First-principles data

LDA on r²SCAN+rVV10 geometries predicts that a free-standing (101) slab of tetragonal (P42/nmc) HfO2 with 6 cation layers (indexed on a 3.6 × 3.6 × 5.2 Å cell, bare, doped with 1 Ta for Hf and 1 N for O per 45 Å² cell, dopants in the second cation layer) (remark: the same calculation in r2SCAN+rVV10 missed its lab check; includes the doped film's leaving its phase; the doped film is only metastable with the dopants in the middle) has a segregation energy from the film's middle (negative if favorable) of -0.746 eV per Ta.